- ZnPb<sub>2</sub>Br<sub>5</sub>Cl (Cm, No. 8): PBEsol bulk modulus 17 GPa